DD-r2SCANH with spin-orbit coupling predicts that CaGeP$_{2}$S$_{6}$ [#1] has a DD-r²SCANH direct–fundamental gap difference E$_{g}$,dir − E$_{g}$ of 0.53 eV.

DFT (r2SCAN) predicts that Ag2ZrV5Te8 [P-1] has a calculated bandgap of 0.8 eV.

DFT (r2SCAN) predicts that PrTiN$_{2}$ [#62] (remark: 4f moments left out) has a total magnetic moment per atom of 0.0 μB/atom.

DFT (r2SCAN) gives TlMn4O8 [Cm] (remark: the magnetic order is undecided) a largest atomic magnetic moment of 3.14 Bohr magnetons, a magnetic polarization J of 0.08 T and an energy of the lowest non-ferromagnetic order relative to the ferromagnetic state of -26 meV per magnetic atom.

DFT (r2SCAN) gives tiemannite (HgSe) a total magnetic moment per atom of 0.0 μB/atom.

DFT (r2SCAN) predicts that Au$_{3}$HfTa$_{3}$O$_{11}$ [#167] has a calculated bandgap of 2.0 eV.

r2SCAN+DMFT at 600 K with no U on the anions, paramagnetic, from the conductivity under 0.5 eV predicts that Ca2Ti3N5 [R-3m] (double counting: following, bands: r2scan, kelvin: 600, wavelength: 5000) has a DMFT plasma frequency from the optical conductivity below 0.5 eV of 2.73 eV.

DFT (r2SCAN) gives GaAlO$_{3}$ [#148] an electronic contribution to the dielectric constant from r2SCAN of 3.50.